DFT-HSE06 run on h-BN (P63/mmc), O on N's site next to a vacancy of B, at the measured lattice, charge -1, spin 1/2, about C2v symmetry, nucleus: B with 3 N at 1.43 to 1.45 Å, 3.77 Å from the atom with the most spin, mean of 2 alike finished: ¹¹B quadrupolar coupling constant CQ = 3.70 MHz, quadrupole asymmetry parameter = 0.10, net spin within the atom's Voronoi cell = 0.002 electrons, atomic p spin population ρp (PAW sphere) = 0.001 electrons